At the PET-MAD-S 1.6 (machine-learned potential) level, a Cd-for-Mg substitution (Cd_{Mg}) in In2 Mg1 Po4 (I-4, No. 82) (1 in 5) shows a substitution energy E_sub of 0.7 eV.

According to DFT (PBEsol), an Ag-for-Au substitution (Ag_{Au}) in L12-ordered Au3Cu (1 in 24) has an average DOS within approximately ±0.4 eV of the Fermi level of 0.296 states/eV per atom.